Q: What does r²SCAN+rVV10 give for Nb₂CCl₂ MXene in P3̄m1?
A: The shear modulus is 24 GPa and the Young's modulus is 57 GPa.

Q: What does r²SCAN+rVV10 give for SbO₂(OH)·H₂O in Pc?
A: The energy of formation is -1.26 eV per atom.

Q: What does r²SCAN+D4 give for TaTiSb₃S₄ in P1?
A: The volume is 24.2 Å³ per atom.

Task: estimate the HSE06+D3 result for AlCd₂Mg₂LiTe₆ in C2.
Answer: computed least direct gap 2.75 eV, computed band gap with spin-orbit coupling 2.47 eV, density 4.78 g/cm³ and energy above competing phases 29 meV/atom

Q: What does r2SCAN meta-GGA give for Sc₄Pt₃PdO₁₄ in Pmna?
A: The energy of formation is -2.13 eV per atom.

Task: estimate the r2SCAN meta-GGA result for K2La8O8Te5 in I4/mmm.
Answer: shear modulus 29 GPa and Young's modulus 75 GPa

Q: What does HSE06 hybrid DFT give for MgSb₂S₄ in C2/m?
A: The computed band gap is 2.09 eV.

Q: What does HSE06 hybrid DFT give for Be4SiN4 in Pnnm?
A: The net moment is 0.00 μB per atom.